Within r²SCAN, low-density a-InGaZnO4 (5.53 g/cm³) with interstitial H (charge state -1, H bonded to Zn (1.75 Å) and In (1.95 Å), closest O 2.62 Å away from H) (remark: a learned potential made the glass; this method's wavenumbers just missed their lab check) is found to have an ω_max of H (harmonic) of 1443 cm⁻¹ and a net charge on H by Bader partitioning of -0.47 e.

Within r2SCAN+rVV10, the short-circuited CoSi2/o-ZrO2/CoSi2 heterostructure (polar Pca2_1 phase, Si-terminated electrodes, all layers (001)-oriented) (8 cation planes thick, fluorite-type CoSi2 strained to fit the film, abrupt single-domain model, polarization counted from cubic fluorite, at the interface that the polarization points toward) (remark: not checked against measurements) is found to have an interface distance d from the film's terminal cations to the electrode's first atomic layer of 2.32 Å, a corrugation of the electrode plane nearest the film of 0.06 Å, a net charge of the nearer electrode half by Bader partitioning, normalised to interface area of 1.70 e/nm², an average net Bader charge of the outermost O in the film of -1.50 e and a maximum height of the film's O atoms above its outermost cation plane of 0.63 Å.

Within r2SCAN on r2SCAN+rVV10 geometries, an O atom (bonded to C, and to 2 Mo of the surface) of intact adsorbed MeCHO on clean (110) surface of molybdenum (adsorbed at an areal density of 0.89/nm²) is found to have a Bader atomic charge q(O) in the electronic ground state of -1.12 e, a QTAIM charge of O in the presence of the core hole, including the hole's charge of -0.74 e and an adsorbate Bader electron gain in the core-hole state (overstates charge transfer) of 0.63.

Within GGA-PBEsol, Hf-site Al in an o-phase Hf0.5Zr0.5O2 capacitor with W(001) top and bottom electrodes (defect density 7.5×10¹³ cm⁻², site with O coordination number 6 in orthorhombic-phase Hf0.5Zr0.5O2, 3.1 Å from the outer plane of the electrode at interface 1) (remark: one site in one model; another form of the defect shifts it differently; the oxide holds a little charge at the Fermi level; only its sign was checked against measurements) is found to have a shift of the metal/oxide barrier for electrons (positive toward higher effective work function) of -0.02 eV.